mBEEF run on BaMgAu2Ga [I-4m2], neutral Mg-on-Au antisite, 25-atom cell finished: density of states within about 0.4 eV of the Fermi level = 0.525 states/eV per atom
r2SCAN run on Hf₃ZrSb₂As₂ [P3m1], neutral Hf_Zr, calculated in a cell of 32 atoms finished: density of states within about 0.4 eV of the Fermi level = 0.283 states/eV per atom
r2SCAN run on GdB₄ [P4/mbm], Ca_Gd, 1-in-8 replacement finished: density of states within about 0.4 eV of the Fermi level = 0.129 states/eV per atom, spin polarisation near the Fermi level = -11.41 %, net spin moment of the cell = 49.23 μB, largest spin moment on one atom = 7.022 μB
r²SCAN+D3(BJ) run on Sb3Se4 [R-3m], P substituting for Se (3-fold site), 1 in 16 finished: density of states within about 0.4 eV of the Fermi level = 0.354 states/eV per atom